Computed values

Within DD-PBE0 on HSE06 geometries, the arsenic–arsenic complex (As_N–As_N) in gallium nitride GaN (charge +1, spin 1/2, about Cs symmetry, nucleus: Ga with 4 N at 1.95 to 1.96 Å, 3.31 Å from the atom with the most spin, mean of 2 alike) (remark: the isotropic part lacks core polarization) is found to have a ⁶⁹Ga isotropic hyperfine coupling of -6.85 MHz and a dipolar hyperfine coupling T(⁶⁹Ga) (A∥ = A_iso + 2T) of 0.85 MHz.